optB88-vdW//rev-vdW-DF2 gives the reaction Rh(EtCp)(chd)* → Rh(cyclo[CH2CHCHCHCHCH])(EtCp)* + H* on Rh(211) precovered with 7.9 O per nm² (1.78 nm² cell, chd: 1,3-cyclohexadiene) (remark: the same calculation in rev-vdW-DF2 missed its lab check on clean surfaces' barriers; the layer rearranges into a higher form than its reference, and a lower one may exist) a transition-state energy relative to the gas-phase reactant of -0.22 eV and a change in apparent activation energy relative to the clean surface, both measured from the gas phase of 2.71 eV.

r²SCAN gives InAlP2 (P-4m2) with Ge on 6.25% of the Al sites (6.8×10²⁰ cm⁻³) (ordered alloy, periodic array of neutral dopants, at the undoped r2SCAN lattice, site symmetry -42m) (remark: not checked against measurements) an average Ge nearest-neighbor distance of 2.462 Å, an off-site displacement of the germanium atom of 0.00 Å, a magnetic moment per impurity atom of 0.96 μB and an avg. NN bond length of the replaced host atom (undoped) of 2.389 Å.

HSE06 ΔSCF on r²SCAN geometries predicts that an O atom (neighbours Ga at 1.84 Å (which has 4 O), Ga at 1.96 Å (4 O), Ga at 2.08 Å (6 O); 2.44 Å from the defect) at interstitial H (charge -1; as H on metal; nearest metals Ga at 1.6 Å, Ga at 1.9 Å, Ga at 2.9 Å, Ga at 3.0 Å and Ga at 3.4 Å) in amorphous Ga$_{2}$O$_{3}$ (a-Ga$_{2}$O$_{3}$) (remark: not checked against measurements; a learned potential made the glass; usually not the lowest form at this charge; includes a lasting rearrangement of the glass; without the cell's charged background, about 0.2 eV higher per unit of positive charge) has an O 1s chemical shift in binding energy, referenced to the average of all O sites in the defect-free film of -0.91 eV.

RPBE predicts that SiO2 (space group P42/mnm) (rutile-type structure, in tension along [110], other stresses relaxed) (remark: the same calculation in r2SCAN missed its lab check; in r2SCAN an instability sets in before the peak) has an ideal strength in tension (first peak of the true stress vs. strain curve) of 24.8 GPa.

HSEsol gives Ga on Ge's site next to Si on Ge's site in rutile GeO2 (space group P42/mnm) (in its lowest form at each charge) (remark: the supercell may bias an open shell's anisotropy; not checked against measurements) a strain derivative of the defect formation energy, dE_f/dε, for biaxial tension in the (001) plane, q = +1, E$_{F}$ at the VBM of -17 meV/% and a strain derivative of the defect formation energy under uniaxial tension along [100], charge state +1, Fermi level at the VBM of -4 meV/%.

r²SCAN+rVV10 predicts that the reaction Ta-O + HBr → Ta-Br + H-O of one molecule with one Ta-O bond in non-crystalline Ta$_{2}$O$_{5}$ (reacted configuration for one typical 1.93 Å bond, starting first shell of attacked Ta: 5 O, of departing O: 2 Ta, starting angle at O 135°) (remark: a learned potential made the glass; other bonds change too; the molecule falls apart with next to no barrier; the attacked bond doesn't fully break) has a distance of the departing oxygen atom from the attacked tantalum atom of 2.06 Å, a Ta(attacked)–Br(molecule) distance of 2.75 Å, a distance d(Br–H) between the molecule's Br and the H being transferred of 3.06 Å and a r(leaving O···transferred H) of 0.97 Å.

r²SCAN on HSE06 geometries predicts that Ni at the Si position in zinc-blende SiGe (space group F$\bar{4}$3m) (an ordered alloy, charge -2, spin 1, about C3v symmetry, nucleus: Ni with 4 Ge at 2.33 Å, part of the defect and with the most spin) (remark: not checked against measurements) has a nickel-61 quadrupolar coupling constant C$_{Q}$ of -34.8 MHz.

rev-vdW-DF2 predicts that an ordered monolayer of the phosphonic acid C11H25O3P (R-PO(OH)2 → RPO3H* + H*, R = undecyl, H* on a surface anion) on uncoated rutile-phase TiO$_{2}$(110) (coverage 2.61 molecules nm⁻², 1 per surface cell) (remark: this kind of calculation missed its lab check; sensitive to the slab's thickness) has a d$_{SAM}$ (top uncoated-surface atom to top adsorbate atom, excl. H) of 8.9 Å.

HSE06 ΔSCF on r²SCAN+rVV10 geometries gives a surface Hf atom (bonded to 6 O, and to 2 F of the adsorbate; 1.6 Å below the adsorbate-free surface's top heavy atom) beside reacted F2 (split into 2 × F (on Hf)) on hydroxylated monoclinic ($\bar{1}$11) HfO$_{2}$ with surface densities of 2.3 × 10¹⁴ cm⁻² terminal OH, 2.3 × 10¹⁴ cm⁻² bridging OH and 2.3 × 10¹⁴ cm⁻² H$_{2}$O (coverage 0.76 × 10¹⁴ cm⁻²) (remark: its lab check passed, but had no case like this; other products may be lower; less sure for a transition metal in a compound) a Hf 4f7/2 BE shift from the substrate signal of 0.31 eV.

HSE gives Ga at the Al position neighboring La at the Al position in α-aluminum(III) oxide (space group R$\bar{3}$c) (charge -1, spin 1/2, about C1 symmetry, nucleus: O with 3 Al at 1.81 to 1.92 Å and 1 Ga at 1.98 Å, 1.98 Å from the atom with the most spin) (remark: this charge is never the stable one) a p-projected spin magnetization within the atom's PAW sphere of 0.079 electrons.

DD-PBE0 on HSE06 geometries predicts that Ge at the Al position neighboring Ge at the Al position in wurtzite aluminium nitride (space group P6$_{3}$mc) (charge +1, spin 1/2, about Cs symmetry, nucleus: Ge with 4 N at 1.82 to 1.89 Å, part of the defect, 3.22 Å from the atom with the most spin) (remark: this charge is never the stable one) has a C$_{Q}$(⁷³Ge) of -9.59 MHz and a net spin within the atom's Voronoi cell of 0.018 electrons.

r²SCAN on r²SCAN+rVV10 geometries predicts that intact adsorbed EtCOOH on clean Co(0001) surface (coverage 1.19 × 10¹⁴ cm⁻²) has a work function Φ of the adsorbate/substrate system of 3.68 eV.